DFT results

| formula | symmetry | theory | ε_elec from r2SCAN | experimental value |
|---|---|---|---|---|
| ScI3 | R-3 | r2SCAN | 4.78 | - |
| half-Heusler HfIrSb | F-43m | r2SCAN | 14.34 | - |
| K2(BF4)Cl | P-4m2 | r2SCAN | 1.95 | - |
| Tl4BrCl3 | Im-3m | r2SCAN | 5.27 | - |
| YPaO4 | C2/m | r2SCAN | 4.96 | - |
| InSiSe3 | R-3 | r2SCAN | 7.64 | - |
| ZrCuSiAs-type LaZnAsO | - | r2SCAN | 8.85 | - |
| Pb2ZnWO6 | Pmn21 | r2SCAN | 5.64 | - |
| MgAlSiN3 | P2_1 | r2SCAN | 4.12 | - |
| BaCdSb2 | Imm2 | r2SCAN | 21.49 | - |
| Os3As2P4 | Pnnm | r2SCAN | 16.79 | - |
| diaspore (AlO(OH)) | Pnma | r2SCAN | 2.92 | - |
| Cs2P4O11 | C2 | r2SCAN | 2.05 | - |
| Na2GeP2Se6 | C2/m | r2SCAN | 6.33 | - |
| LiLu3O5 | C2 | r2SCAN | 3.78 | - |
| CuHgPS4 | I-4 | r2SCAN | 7.93 | - |
| NaBi(BO3)2 | R-3 | r2SCAN | 3.73 | - |
| SiPN3 | C2/m | r2SCAN | 5.09 | - |
| LiBO2 | I-42d | r2SCAN | 2.81 | - |
| AgTaO3 | R-3c | r2SCAN | 5.95 | - |
| BaCd2P2 | P-3m1 | r2SCAN | 10.13 | - |
| B3O4F | Pca2_1 | r2SCAN | 2.55 | - |
| Li2CdGeSe4 | I-42m | r2SCAN | 5.56 | - |
| HgBr2 | Pnma | r2SCAN | 4.17 | - |
| KSiBO4 | P63 | r2SCAN | 2.54 | - |
| HgV2O6 | C2/m | r2SCAN | 4.99 | - |
| KBe2H5 | C2 | r2SCAN | 2.72 | - |
| Yb2Mg(BO3)2 | R-3m | r2SCAN | 4.35 | - |
| pyrite-type SnO2 | - | r2SCAN | 4.73 | SnO2 (rutile, P42/mnm): electronic permittivity 3.92 (low temperature) |
| zabuyelite (Li2CO3) | C2/c | r2SCAN | 2.34 | - |
| RbZnP3O9 | R3 | r2SCAN | 2.26 | - |
| NbBO4 | I4_1/a | r2SCAN | 6.08 | - |